Ti2CuAs4 in P-4m2 / hybrid DFT (HSE06) (remark: doubtful: it includes the strain energy of another functional's geometry) / formation energy -0.53 eV per atom
CdI2-type NiO2, +1.5% shear strain between [11-20] and [0001] / LDA+U (remark: doubtful: it relaxed to a cell whose proportions differ from the given one's by over 8%) / theoretical energy band gap 1.07 eV
ZrSiC2 in P3m1 / SOGGA11 (remark: doubtful) / static dielectric constant κ 21.6
Ni2ZnGe in P4/mmm / hybrid DFT (HSE06) / DOS within ~0.2 eV of EF 0.301 states/eV per atom / average electron speed at the Fermi level 8.373 10⁵ m/s
BaPtSe6 in P-1 / DFT (r2SCAN) / V/N 34.3 Å^3/atom
Ta2Pd in P4/nmm, at 2 GPa / hybrid DFT (HSE06) / DOS within ~0.2 eV of EF 0.644 states/eV per atom
ordered In2Si1.5Ge0.5O7 in Pm / MACE-MPA-0 (machine-learned potential) / V/N 12.5 Å^3/atom
LuTeCl in P4/nmm / PBEsol+U (remark: without LO-TO splitting) / top zone-centre optical mode 284 cm-1
C3BrN in P2_1/m / HSE06+D3 / theoretical minimum direct band gap 4.973 eV
ScZnIn2 in P4/mmm / WC (remark: without LO-TO splitting) / top zone-centre optical mode 241 cm-1
Hf2ZnN in R-3m, +2.4% biaxial strain in the (0001) plane, other dimensions held / hybrid DFT (HSE06) / DOS within ~0.2 eV of EF 0.283 states/eV per atom / strain-induced change in total energy 19.73 meV atom⁻¹ / avg. in-plane stress (+ = tension) 8.261 GPa
Cd2SnPbSb4 in I-4 / MACE-MPA-0 (machine-learned potential) / bulk modulus 39 GPa
AuPbSb in F-43m / DFT (r2SCAN) / DOS within ~0.2 eV of EF 0.254 states/eV per atom / average electron speed at the Fermi level 6.922 10⁵ m/s
ordered GaP0.5Sb0.5 in P3m1, -1% uniaxial strain along [1-100] / DFT (r2SCAN) / cell length a 4.054 Å / lattice constant c 6.770 Å / ρ_calc 5.001 g/cm3 / mean nearest-neighbour distance 2.436 Å / d_min(P–first shell) 2.368 Å / longest center-to-vertex distance in the P coordination polyhedron 2.461 Å
MgPd5 in Cmmm, +2.4% biaxial strain in the (001) plane, other dimensions held / r2SCAN+SOC / DOS within ~0.2 eV of EF 1.032 states/eV per atom / strain-induced change in total energy 16.92 meV atom⁻¹ / avg. in-plane stress (+ = tension) 6.905 GPa
W4Pt in R-3m, on the lattice of V4Pt / DFT (PBEsol) / DOS within ~0.2 eV of EF 0.751 states/eV per atom / unscreened plasma energy averaged over polarisation directions 6.121 eV / intraband plasma energy for polarisation parallel to the basal plane 5.610 eV / ρ × λ (directional average) 7.066 10⁻¹⁶ Ω m² / ρ0λ within the basal plane 8.172 10⁻¹⁶ Ω m² / ρλ along the c-axis 5.561 10⁻¹⁶ Ω m²
α-Zr in P63/mmc / SCAN / DOS within ~0.2 eV of EF 0.936 states/eV per atom / average electron speed at the Fermi level 3.283 10⁵ m/s
MoN2F4 in P-1, at 1 GPa / rVV10 (remark: without LO-TO splitting) / top zone-centre optical mode 2323 cm-1
TaZrCrRu in P4mm / OFR2 / V/N 15.9 Å^3/atom
Mg2Rh2Ge in C2/m / HSE12s / V/N 16.6 Å^3/atom
ordered SrTe0.25Se0.75 in Pmmm / DFT (r2SCAN) (remark: doubtful) / CBM effective mass 0.39 m_e
Pb6S3Se2Te in C2/m / DFT (PBEsol) (remark: without LO-TO splitting) / top zone-centre optical mode 185 cm-1
RbLaSTe in R3m / WC / V/N 34.5 Å^3/atom
Nb2O5 in Ama2 / hybrid DFT (HSE06) / theoretical energy band gap 4.42 eV; vs measured: Nb2O5 (phase not stated): band gap = 3.4 eV (approximate)
KSrTlCl6 in P312 / MACE-MPA-0 (machine-learned potential) / Voigt–Reuss–Hill shear modulus 6.64 GPa / E_Hill 17.67 GPa / C11 28.28 GPa / C12 14.92 GPa / C13 11.26 GPa / C33 25.25 GPa
1T-SiTe2 in P-3m1, +2.4% biaxial strain in the (0001) plane / r2SCAN+rVV10 (remark: without LO-TO splitting) / top zone-centre optical mode 332 cm-1
CdB2ZrS3O3 in P1 / WC / V/N 16.4 Å^3/atom
ordered Cs0.5Rb0.5Br2 in C2/m / hybrid DFT (HSE06) / average distance between Cs and its 8 nearest neighbours 3.738 Å / average distance between Rb and its 8 nearest neighbours 3.663 Å
NbPdGe in P6_3mc, on the lattice of HfPdGe / MVS / theoretical energy band gap 0.00 eV
LuAu4Sn in P6/mmm / DFT (r2SCAN) / ρ_calc 14.82 g/cm3 / mean nearest-neighbour distance 2.862 Å / cell length a 4.754 Å / lattice constant c 6.193 Å / mean Lu-site bond distance (CN = 14) 3.120 Å
InB4NAs4 in R3m, -2.4% biaxial strain in the (10-10) plane / hybrid DFT (HSE06) / V/N 13.5 Å^3/atom
Ba2Zn in C2/m / PET-MAD-S 1.6 (machine-learned potential) / V/N 43.1 Å^3/atom